DFT results

When an O vacancy near the o-Hf<sub>0.5</sub>Zr<sub>0.5</sub>O<sub>2</sub>(100)/a-SiO<sub>2</sub> interface (5.0 Å into the amorphous SiO2 from interface 1, total charge 0, reaction: Si-Si + a free H atom → Si• + H-Si, or a bridge of H) is calculated with HISS (remark: one path at one site in one model; may include a change elsewhere in the stack; not checked against measurements), the energy of the initial state relative to the neutral site alone and a free H atom is 0.03 eV, the energy of the transition state relative to the neutral site alone and a free H atom is 0.08 eV and the energy of the final state relative to the neutral site alone and a free H atom is -1.33 eV.
When a regular Si-O bond near the interface of amorphous La2O3 on amorphous SiO2 (2.7 Å into the amorphous SiO2 from interface 1, total charge 0, reaction: Si-O + a free H atom → Si• + H-O) is calculated with HISS (remark: one path at one site in one model; an end point may not be fully relaxed; may include a change elsewhere in the stack; not checked against measurements), the energy of the initial state relative to the neutral site alone and a free H atom is 0.27 eV.
We ran RPBE on vacant O site near the boundary between non-crystalline SiO<sub>2</sub> and non-crystalline InGaZnO<sub>4</sub> (model 2) (1.8 Å into the amorphous SiO2 from interface 1, total charge 0, reaction: Si-Si + a free H atom → Si• + H-Si, or a bridge of H) (remark: one path at one site in one model; may include a change elsewhere in the stack; not checked against measurements) and found that its energy of the initial state relative to the neutral site alone and a free H atom is 0.38 eV, its energy of the transition state relative to the neutral site alone and a free H atom is 0.45 eV and its energy of the final state relative to the neutral site alone and a free H atom is -1.69 eV.
When near-interface O vacancy in Si<sub>4</sub>O<sub>5</sub>N<sub>2</sub>/Si(001) (4.7 Å into the amorphous Si4O5N2 from interface 1, total charge 0, reaction: among the atoms of Si-Si + a free H atom, a step that forms Si-H) is calculated with r2SCAN+rVV10 (remark: one path at one site in one model; the start was held apart, and is no minimum; not checked against measurements), the energy of the initial state relative to the neutral site alone and a free H atom is -0.21 eV.